Calculated properties

Within PET-OMat-S (machine-learned potential), B2NP in P3m1 is found to have a formation energy of -0.36 eV/atom.
Within rev-vdW-DF2, Ru3Cu2NiAl6 in Cmmm (-2.4% uniaxial strain along [010]) is found to have a theoretical band gap of 0.00 eV.
HfWNi2 in Pmmm was studied in SevenNet-l3i5 (machine-learned potential) (remark: doubtful: it relaxed to a cell whose proportions differ from the given one's by over 8%), where its bulk modulus equals 177 GPa.
Within DFT-PBEsol, HfZr2CN2 in P3m1 (+1.2% uniaxial strain along [0001]) is found to have a lattice constant a of 3.228 Å, a lattice constant c of 8.006 Å, a density of 9.218 g/cm³, a mean distance to the nearest neighbour of 2.278 Å, a shortest distance from C to its first shell of neighbours of 2.264 Å and a longest distance from C to its first shell of neighbours of 2.307 Å.
Within DFT-PBE, Nd2Mn3Al9 in Cmcm is found to have a lattice constant a of 13.14 Å, a lattice constant b of 7.705 Å and a lattice constant c of 9.740 Å.
MnTaO2S2 in Pm (at 8 GPa) was studied in DFT-PBEsol, where its lattice constant a equals 5.003 Å, its lattice constant b equals 3.064 Å, its lattice constant c equals 5.217 Å, its density equals 6.894 g/cm³, its mean distance to the nearest neighbour equals 2.049 Å and its mean distance from the Ta site to its 3 nearest neighbours equals 1.972 Å.
Within PET-OMAD-S (machine-learned potential), GeSi2 in P3m1 (-0.8% biaxial strain in the (11-20) plane) (remark: without LO-TO splitting) is found to have a highest zone-center phonon of 487 cm-1.
Within DFT-PBE, KLiBr3 in R-3c is found to have a formation energy of -1.26 eV/atom.
SnSi3CGe3 in Amm2 (+2% uniaxial strain along [010]) was studied in PET-OMat-S (machine-learned potential), where its volume equals 19.3 Å³/atom.
WMo3S4Se4 in Pm (+2% biaxial strain in the (001) plane, other dimensions held) was studied in DFT-PBE, where its hole mass (harmonic mean over directions) equals 0.804 m_e.
Ba2SnPbO6 in P4/mmm (at 2.5 GPa) was studied in PBE+D3, where its theoretical band gap equals 0.00 eV.
ordered TaSe1.5Te0.5 in P3m1 was studied in DFT (LDA), where its theoretical band gap equals 0.00 eV.
Within DFT-PBEsol, Sn3CGe2 in I-4m2 (+1.5% uniaxial strain along [110]) is found to have a mean transverse strain of -0.488 %.
Within PET-OMat-S (machine-learned potential), fluorite-type PtSn2 in Fm-3m (on the lattice of PtIn2) is found to have a lowest optical phonon at the zone centre (negative if imaginary) of 127.9 cm⁻¹.
LaIr3 in R-3m (at 12 GPa) was studied in DFT (r2SCAN), where its volume equals 17.6 Å³/atom.
Within rev-vdW-DF2, InBN2 in R32 (at 4 GPa) is found to have a theoretical band gap of 0.00 eV.